Q: What does r2SCAN give for an O atom (bonded to 1 In, 1 Ga and 1 Zn; 2.87 Å from the defect) at an O vacancy holding one H (charge +1; as H on metal; the missing O was bonded to 1 In, 2 Ga and 1 Zn; nearest metals Zn at 2.0 Å, Ga at 2.2 Å, In at 2.3 Å, Zn at 3.3 Å and Ga at 3.4 Å) in InGaZnO4 in the amorphous phase (remark: such values missed their lab check; a learned potential made the glass; includes a lasting rearrangement of the glass)?
A: The C_Q(¹⁷O) is 5.47 MHz and the η (EFG) is 0.15.

Task: estimate the LC-ωPBE-D3(BJ)/SMD//B3LYP-D4 result for the aqueous cleavage of the Ti-N bond of Ti(OOH)(OH)2-NHTi(OH)3 (a cluster model of titanium nitride in peroxide) by HCl (via initial addition of the incoming ligand to the metal, 1 M etchant as a preformed complex, 3 added explicit waters) (remark: this method missed its lab check; the metal has fewer neighbors than in many solids, so may react far more easily than its film; the metal may hold too few waters; ωB97M-V's barriers on metals are below measured ones; forms with a further bridge, which can be much lower, were left out).
Answer: ΔG‡(25 °C, largest rise from reactants or any earlier minimum) 40.5 kJ mol⁻¹ and log₁₀(k_TST/s⁻¹) per bond (25 °C, [preassociated etchant] = 1 M) 5.7

Task: estimate the transition-state theory on optB88-vdW//r2SCAN+rVV10 result for Mo(C6H6)2 adsorbed on a full inhibitor layer of acetic acid (bound by AcOH → C2H3O2* + ½ H2; 7.4 per nm²), less one molecule per cell, on W(110) (clean surface) (10 Pa gas pressure, 1.48 nm² cell) (remark: not checked against measurements; a structure isn't fully relaxed; with estimated vibrations).
Answer: base-10 logarithm of the equilibrium fractional coverage of the intact adsorbate at 250 °C, without reactions -8.8

Task: estimate the r2SCAN ΔSCF on r2SCAN+rVV10 geometries result for a Si atom (bonded to 2 H and 2 N) of gaseous bis(tert-butylamino)silane (SiH2(NHtBu)2) (molecule in vacuo).
Answer: Si 2p3/2 core ionization energy (vacuum-level reference, calibrated using one measured peak) 106.27 eV, Si 2p3/2 XPS peak shift in binding energy, referenced to Si with 4 bonded H neighbours in SiH4 vapour -0.83 eV, Si 2p3/2 XPS shift due to initial-state effects, relative to Si with 4 bonded H neighbors in SiH4 vapor -0.30 eV and final-state contribution to the Si 2p3/2 core-level shift relative to Si bonded to 4 H in gas-phase SiH4 -0.53 eV

Q: What does HSE06 + Boltzmann transport with a constant mean free path give for 1T-PtTe2 (r2SCAN-relaxed structure) (remark: the same calculation in r2SCAN missed its lab check; without dispersion, so weakly bound layers or chains may lie too far apart)?
A: The ordinary Hall effect (OHE) coefficient in a weak a-axis magnetic field at 295 K (negative for electrons) is -14.7 ×10⁻¹⁰ m³/C, the weak-field ordinary Hall constant at 295 K for a c-axis field (positive if hole-like) is -9.97 ×10⁻¹⁰ m³/C and the ordinary Hall effect (OHE) coefficient averaged over orientations at 295 K (weak field, negative for electrons) is -13.2 ×10⁻¹⁰ m³/C.

Task: estimate the a collision-limit estimate on ωB97M(2)//PBE0-D3(BJ) result for the gas-phase reaction GeH3(tBu) → GeH3 + tBu (remark: not checked against measurements).
Answer: log10(k∞,max/s⁻¹) at 200 °C -13.4, log10(k∞,max/s⁻¹) at 300 °C -7.7 and log10(k∞,max/s⁻¹) at 400 °C -3.7

Task: estimate the HSE06 ΔSCF on r2SCAN+rVV10 geometries result for a C atom (bonded to 3 H and N; one of 2 alike) of intact adsorbed SiMe3(NMe2) on HfO2(-111) (monoclinic, fluorinated, F coverage 18.3 nm⁻²) (at a coverage of 0.76/nm²) (remark: not checked against measurements; the surface is metastable, as it has a lower form; a bond of the surface opens).
Answer: C 1s core-electron binding energy (CEBE) relative to that of C with 3 H and one N as bonded neighbours in the free Me3SiNMe2 molecule 1.61 eV

Q: What does HSE06 on r2SCAN geometries give for Ge (Fd-3m) with Sb on 0.781% of the Ge sites (3.4×10²⁰ cm⁻³) (periodic array of neutral dopants, at the undoped r2SCAN lattice, no spin-orbit coupling, conduction band edge taken at L) (remark: not checked against measurements)?
A: The impurity potential seen by electrons 0.02 eV from EC at a crystal momentum transfer of 0.96 Å⁻¹ (rms matrix element × V_cell) is 2 eV Å³.

Q: What does PBEsol on r2SCAN geometries give for Ge_Mo at the unstable stacking fault along the 1/2[11-1] slip path on (112) in Mo in #229 (remark: not checked against measurements)?
A: The segregation energy at the site closest to the fault plane (negative = bound) is -0.810 eV.

Q: What does ωB97M-V//ωB97X-D3(BJ) give for the gas-phase dissociative ionization e⁻ + Ru(EtCp)Me(CO) → Ru(EtCp)(CO) + CH3⁺ + 2 e⁻ (remark: not checked against measurements)?
A: The reaction threshold energy from thermochemistry at 0 K is 12.26 eV.

Task: estimate the r2SCAN+rVV10 result for polar orthorhombic (Pca21) HfO2 with Ce on 12.5% of the cation sites, with the dopants filling adjacent cation planes in turn, normal to the polar phase's a axis (stress-free, Hf28Ce4O64 cell, uniform polarization reversal with the polar and spacer layers swapping roles) (remark: this method missed its lab check; another path to the same state is lower; real films switch at far lower fields).
Answer: intrinsic Ec from the steepest slope of the path (forward) 16.2 MV/cm and backward intrinsic coercive field (maximum-slope estimate from the switching path) 16.2 MV/cm

Q: What does r2SCAN+rVV10 give for ZrO2:Gd (12.5 cat%) in the monoclinic P21/c phase with compensating V_O on 3.12% of sites (on a (001) polar-phase template at -2% epitaxial strain, in its own energetically favored orientation, one Zr28Gd4O62 quasirandom configuration)?
A: The volume per cation site is 34.88 Å³ and the average in-plane stress (positive = tensile, negative = compressive) is -8.5 GPa.

Q: What does RPBE give for V_Rh in Rh2Si in #62 (remark: the same calculation in r2SCAN missed its lab check on diffusion in compounds)?
A: The effective defect formation energy in the stoichiometric compound at 300 °C is 1.33 eV.

Task: estimate the PBEsol result for the Cu adatom on Al-terminated C2/m CuAl(110) (ideal cut, lowest-energy termination, cell with β = 125°) (remark: not checked against measurements; its lowest form is Cu on Al's site plus Al adatom; this ideal face wouldn't be stable in equilibrium).
Answer: effective energy of formation at 300 °C with respect to the bulk stoichiometric crystal 0.21 eV

Task: estimate the RPBE//r2SCAN+rVV10 result for the reaction InH2* + F* + H2(g) → InH3* + HF(g) at a top In atom (originally bonded to 6 F) on InF3(01-12) (1.17 nm² cell) (remark: not checked against measurements; a state may be metastable).
Answer: reaction energy of the ligand uptake step 0.73 eV

Q: What does LAK on r2SCAN geometries give for a Zn atom (bonded to 4 O at 1.92 to 2.11 Å) in amorphous In-Ga-Zn oxide (In:Ga:Zn = 4:2:3) (defect-free, quenched sample 6) (remark: such values missed their lab check; a learned potential made the glass)?
A: The electric quadrupole interaction constant C_Q(⁶⁷Zn) is 52.8 MHz.